* VZnCd2Ga3 [C2/m]: PET-MAD-S 1.6 (machine-learned potential) E_f 0.01 eV atom⁻¹
* WPt12 [Im-3], neutral point defect C_i, 26-atom cell: OFR2 electronic DOS in a window of about ±0.4 eV centered on the Fermi energy 0.981 states/eV per atom
* SrLaIr [P3m1]: vdW-DF-cx electronic DOS in a window of about ±0.4 eV centered on the Fermi energy 0.507 states/eV per atom
* PtNi2Cu3(11-20) surface [P-6m2], 6.4 Å film: r2SCAN meta-GGA E_surf 1.93 J m-2
* Pt2PdTeSe5 [Cm]: r²SCAN+D3(BJ) electronic DOS in a window of about ±0.4 eV centered on the Fermi energy 0.290 states/eV per atom, ΔE_mix vs. P-31m Pt2PdTe6 and P-31m Pt2PdSe6 7.253 meV/atom
* Ca2Ir4InGe3 [C222], point defect Pt_Ir (site 1 of 3), 1 in 12: r²SCAN+rVV10 electronic DOS in a window of about ±0.4 eV centered on the Fermi energy 0.411 states/eV per atom
* Sr2AuBiO6 [C2/m], neutral point defect V_Au, 50-atom cell, from the pure elements: DFT (PBEsol) ΔE_f 5.21 eV
* AgSnBi [I4mm]: HSE06 hybrid DFT theoretical energy gap 0.00 eV
* AgIn4 [I4/mmm]: SCAN+rVV10 (remark: doubtful: it includes the strain energy of another functional's geometry) E_f 0.01 eV atom⁻¹
* Co3IrAlGa3 [Pmmm]: PET-OMat-S (machine-learned potential) incompressibility 181 GPa
* BaCa2Zn2Ga2 [R-3m]: PET-MAD-S 1.6 (machine-learned potential) E_f -0.42 eV atom⁻¹
* YHf2Zr3N6 [C2/m]: DFT (PBEsol) incompressibility 255 GPa